[r²SCAN] TiFe6Ga6 (space group Immm): modulus of rigidity (G) = 76 GPa, elastic modulus (E) = 190 GPa
[r²SCAN] TaNi9Sb2 (space group P4/mmm): modulus of rigidity (G) = 84 GPa, elastic modulus (E) = 221 GPa
[r²SCAN+rVV10] Ba2ZnGe2OS6 (space group P-421m): modulus of rigidity (G) = 22 GPa, elastic modulus (E) = 57 GPa
[r²SCAN] KMg2Al3Si2O10F2 (space group C2): modulus of rigidity (G) = 38 GPa, elastic modulus (E) = 95 GPa
[r²SCAN+rVV10] fluorite-type BaCl2: modulus of rigidity (G) = 13 GPa, elastic modulus (E) = 36 GPa
[r²SCAN+rVV10] tetragonal AgInS2: modulus of rigidity (G) = 13 GPa, elastic modulus (E) = 38 GPa
[r²SCAN] Rh2 V1 (space group #62): modulus of rigidity (G) = 75 GPa, elastic modulus (E) = 205 GPa
[r²SCAN+rVV10] CdI2-type HfS2: modulus of rigidity (G) = 27 GPa, elastic modulus (E) = 66 GPa
[r²SCAN+rVV10] Al2Sn4O10(O2) (space group P-1): modulus of rigidity (G) = 33 GPa, elastic modulus (E) = 86 GPa
[r²SCAN] Li3Sc5S8 (space group R-3m): modulus of rigidity (G) = 53 GPa, elastic modulus (E) = 129 GPa
[r²SCAN] K1 Li1 O6 P2 (space group #15): modulus of rigidity (G) = 18 GPa, elastic modulus (E) = 47 GPa
[r²SCAN] Au1 In1 Y1 (space group #189): modulus of rigidity (G) = 41 GPa, elastic modulus (E) = 108 GPa
[r²SCAN] Ca3 F2 Sn1 (space group #62): modulus of rigidity (G) = 28 GPa, elastic modulus (E) = 70 GPa
[r²SCAN+rVV10] Cu2CdSnTe2Se2 (space group C2): modulus of rigidity (G) = 21 GPa, elastic modulus (E) = 56 GPa
[r²SCAN] Se3 Sr4 (space group #221): modulus of rigidity (G) = 25 GPa, elastic modulus (E) = 60 GPa
[r²SCAN] Au2 Si2 Y1 (space group #139): modulus of rigidity (G) = 49 GPa, elastic modulus (E) = 130 GPa
[r²SCAN+U+rVV10] Ca1 Co2 O4 (space group #88): modulus of rigidity (G) = 52 GPa, elastic modulus (E) = 139 GPa
[r²SCAN] Cu1 Ni6 Ti1 (space group #123): modulus of rigidity (G) = 93 GPa, elastic modulus (E) = 244 GPa
[r²SCAN] Ba6 O8 Zr1 (space group #139): modulus of rigidity (G) = 45 GPa, elastic modulus (E) = 114 GPa
[r²SCAN+rVV10] cubic BAs: modulus of rigidity (G) = 138 GPa, elastic modulus (E) = 313 GPa [experiment: shear modulus 128 GPa (cubic), Young's modulus 388 GPa (cubic, single crystal)]
[r²SCAN+U] Fe4O5 (space group I4/m): modulus of rigidity (G) = 85 GPa, elastic modulus (E) = 220 GPa
[r²SCAN] C3 Hf4 Sb1 (space group #194): modulus of rigidity (G) = 114 GPa, elastic modulus (E) = 284 GPa
[r²SCAN+U] Ca1 Ni2 O10 P2 (space group #12): modulus of rigidity (G) = 39 GPa, elastic modulus (E) = 100 GPa
[r²SCAN+rVV10] S1 Se2 Zn3 (space group #9): modulus of rigidity (G) = 32 GPa, elastic modulus (E) = 83 GPa
[r²SCAN] Y4BSe3 (space group R-3m): modulus of rigidity (G) = 40 GPa, elastic modulus (E) = 103 GPa
[r²SCAN] Ca1 Co1 Si2 (space group #11): modulus of rigidity (G) = 69 GPa, elastic modulus (E) = 171 GPa
[r²SCAN+rVV10] Sr1 Te5 Th2 (space group #14): modulus of rigidity (G) = 23 GPa, elastic modulus (E) = 60 GPa
[r²SCAN] Ta2Cu (space group I4/mcm): modulus of rigidity (G) = 99 GPa, elastic modulus (E) = 258 GPa
[r²SCAN] spinel Ni2GeO4: modulus of rigidity (G) = 89 GPa, elastic modulus (E) = 233 GPa
[r²SCAN] L11 PdPt: modulus of rigidity (G) = 58 GPa, elastic modulus (E) = 160 GPa
[r²SCAN+rVV10] monoclinic Bi2Te3O8(TeO3): modulus of rigidity (G) = 29 GPa, elastic modulus (E) = 73 GPa
[r²SCAN] NaBa2ReO6 (space group Fm-3m): modulus of rigidity (G) = 54 GPa, elastic modulus (E) = 135 GPa